monoclinic Ti$_4$WC$_5$ (C2/m) was studied in anisotropic Eliashberg theory in r2SCAN, where its Tc within anisotropic Migdal-Eliashberg theory at the r2SCAN level equals 2.2 K.
Within anisotropic Eliashberg theory in r2SCAN, orthorhombic Pt₂DySi (Pnma, #62) is found to have a Tc within anisotropic Migdal-Eliashberg theory at the r2SCAN level of 0.7 K.